CaIrO3-type magnesium metagermanate, point defect Ni_Ge, 1 in 6 by PBEsol+DMFT → largest persistent d-electron local moment in the paramagnet 0.000 μ_B, largest unscreened (instantaneous) d-shell local moment 1.170 μ_B
HfZr₂Zn₃ (space group P4/mmm), point defect v_Zr⁰, 24-atom cell, from the pure elements by DFT-LDA (remark: doubtful: it includes the strain energy of another functional's geometry) → energy of formation 2.93 eV